DFT results

TiNbN$_2$Br$_2$ [P-6m2]; PET-OMat-S (machine-learned potential) (remark: doubtful: it relaxed to a cell whose proportions differ from the given one's by over 8%); volume: 20 A^3/atom
RuSn$_2$Ba$_3$O$_9$ [P-3m1]; r2SCAN (remark: doubtful: it includes the strain energy of another functional's geometry); formation energy: -2.3 eV per atom